Simulation summary

compound & case & method & remark & energy of the initial state relative to the neutral site alone and HCl in the gas [eV] & energy of the final state relative to the neutral site alone and HCl in the gas [eV] \\
\hline
a regular Si-Si bond near the interface of Si4O5N2 on Si(001) & 1.0 Å into the Si from interface 1, total charge 0, reaction: among the atoms of Si-Si + HCl, a step that breaks Si-Si and Cl-H and forms Si-H, Si-Cl and Si-H & DFT (r2SCAN) & one path at one site in one model; not checked against measurements & -0.19 & 0.04 \\
normal near-interfacial Si-Si bond in a nitrided-SiO₂-on-Si structure ((001) orientation) & 1.2 Å into the Si from interface 1, total charge 0, reaction: Si-Si + HCl → Si-Cl + H-Si & DFT (r2SCAN) & one path at one site in one model; not checked against measurements & -0.13 & -0.12 \\